Calculations on gaseous IrCl (name: iridium monochloride) with r²SCAN-D4//ωB97X-D3(BJ) (remark: not checked against measurements; not a one-electron transition, so may not be a spectrum's first strong band) yield an IE_v of 9.11 eV.
Calculations on an ordered monolayer of the carboxylic acid C11H5F17O2 (R-COOH → RCOO* + H*, R = 1H,1H,2H,2H-perfluorodecyl, H* on a surface anion) on clean monoclinic ZrO2(-111) (3-molecule cell, 3.38 molecules/nm²) with BEEF-vdW on rev-vdW-DF2 geometries (remark: this kind of calculation missed its lab check; such changes were mostly too negative) yield a work function shift relative to the uncoated surface, from the vacuum potential step in the absence of band bending of -0.05 eV.
Calculations on an O vacancy in amorphous Ga2O3 (180-atom sample no. 4) with DFT-r2SCAN (remark: a learned potential made the glass; not checked against measurements; the RPA puts such levels lower in energy; corrected for the glass's own relaxation) yield a defect level +2/0 below EC (positive = below the CBM), with each charge state at its minimum-energy site of 0.09 eV.
With r²SCAN+rVV10//rev-vdW-DF2, we obtain for the reaction WOCl4(g) + 7 SiHCl3(g) → WSi2(s) + 4 SiCl4(g) + SiCl3OH(g) + 6 HCl(g) (remark: this method missed its lab check, putting depositions too far uphill) a reaction energy without zero-point or thermal corrections of 0.84 eV, a ΔG_rxn (200 °C, each gas at 1 bar) of -0.62 eV, a ΔG_rxn (300 °C, each gas at 1 bar) of -0.92 eV and a ΔG_rxn (400 °C, each gas at 1 bar) of -1.22 eV.
With harmonic transition-state theory on RPBE//rev-vdW-DF2, we obtain for dissociation of adsorbed C2H2 into 2 adsorbed CH on the Co/Si-terminated CoSi(100) surface a log₁₀ of the forward rate constant kf (s⁻¹) at 200 °C of -1.9, a log₁₀ of the forward rate constant kf (s⁻¹) at 300 °C of 0.8, a log₁₀ of the forward rate constant kf (s⁻¹) at 400 °C of 2.6, a log10(k_rev/s⁻¹) at 300 °C, per site at unit coverages of 2.4 and a log10 of the reactive sticking coefficient at 300 °C of -5.3.
Calculations on a 5-layer stack of MoS2 in AbA BcB AbA BcB CaC stacking (stacking notation starts at the bottom, capitals mark anions) with rev-vdW-DF2 with spin-orbit coupling (remark: not checked against measurements) yield an energy of the valence band top at the Gamma point measured from the vacuum level above of -5.603 eV, a proportion of the valence-band-edge state localised in layer 1 from the bottom of 4 %, a proportion of the valence-band-edge state localised in layer 2 from the bottom of 20 %, a proportion of the valence-band-edge state localised in layer 3 from the bottom of 31 %, a proportion of the valence-band-edge state localised in layer 4 from the bottom of 33 % and a proportion of the valence-band-edge state localised in layer 5 from the bottom of 11 %.
Calculations on ZrO2 (polar orthorhombic, No. 29) doped with Y and Nb on 6.25% and 6.25% of the cation sites respectively ((001) film, -2% biaxial strain, Zr28Y2Nb2O64 SQS cell, single domain, axis 1 = long axis, axis 3 ∥ P (fluorite reference)) with DFT-PBEsol (remark: not checked against measurements) yield an effective piezoelectric coefficient d33,f of a clamped film along the film normal of -2.43 pm/V.
With rev-vdW-DF2//r²SCAN+rVV10, we obtain for the reaction PH2* → PH* + H* (decomposition of an adsorbed fragment; the group's H moves to a surface C atom that is two bonds from its site) at two neighbouring top atoms (C-PH2 and bare C) on otherwise H-terminated 4H-SiC(000-1) (0.98 nm² supercell) (remark: not checked against measurements) a reaction energy of -0.96 eV.